DFT results

Ba₂ClF₂I in P4mm by r2SCAN → mean electronic relative permittivity 3.053, long-wavelength refractive index (mean over directions) 1.747, birefringence (extraordinary less ordinary index) -0.037
Co2NiGe in Fm-3m by PBEsol → volume 11 Å³ per atom
rock salt PbTe in Fm3̄m by HSE06 → theoretical smallest direct gap 1.201 eV; vs lab value: smallest direct gap 0.32 eV (rocksalt, 300 K, direct)
BrOSb, two-dimensional structure by PET-OMat-S (machine-learned potential) → highest zone-centre vibration of the computed cell 493.9 cm⁻¹
HfN(101̄0) surface in P6₃/mmc, 8.1 Å thin film by PBE (remark: doubtful: it includes the strain energy of another functional's geometry) → surface energy 2.1 J/m²
AgBiIn(100) surface in Imm2, 4.8 Å thin film by PBEsol → density of states within about 0.2 eV of the Fermi level 0.319 states/eV per atom
AlGa5P6 in Cm, (010) surface, 5.8 Å film by SevenNet-0 (machine-learned potential) → surface energy 0.7 J/m²
Hf4TiSnS12 in P-1, sheet, 2 layers by r2SCAN+D3(BJ) → mean distance to the nearest neighbour 2.501 Å, height between the outermost atoms 8.831 Å, mean spacing of the layers 5.890 Å